DFT results

crystal & symmetry & theory & remark & total magnetic moment per atom [μB/atom] \\
\hline
intermetallic LaAl & Pm3̄m & DFT (r2SCAN) & - & 0.00 \\
Nd₂Fe₂O₃Se₂ & I4/mmm & DFT (r2SCAN) & 4f moments left out & 0.00 \\
CaMnTiN₃ (calcium manganese titanium nitride) & P4/nmm & DFT (r2SCAN) & - & 0.00 \\
intermetallic CrNi₂Ir & Pnma & DFT (r2SCAN) & - & 0.27 \\
vanadium dioxyfluoride & C2/m & r2SCANh & - & 0.00 \\
In₃Mo₈O₈ (indium molybdenum oxide) & P6₃/m & DFT (r2SCAN) & - & 0.00 \\
Hg₃Sb₂Se₃ & R3m & r2SCAN+D4 & - & 0.00 \\
intermetallic Ba₂AgAu₆ & Cmcm & DFT (r2SCAN) & - & 0.00 \\
MnCoNi3Be2Si & P4/nmm & DFT (r2SCAN) & - & 0.00 \\
Ba3B16O8 & C2 & DFT (r2SCAN) & - & 0.00 \\
intermetallic Mn₂Cu₂ZnAl & C2/m & DFT (r2SCAN) & - & 0.00 \\
intermetallic Sc₂ZrCo & Cmcm & DFT (r2SCAN) & - & 0.00 \\